Computed values

orthorhombic GaAlNAs [Pmm2, No. 25] by BLYP => DOS within ~0.2 eV of E_F 0.142 states/eV per atom
tetragonal HfMoS₅ [I4mm, No. 107] by GGA-PBE => DOS within ~0.2 eV of E_F 0.545 states/eV per atom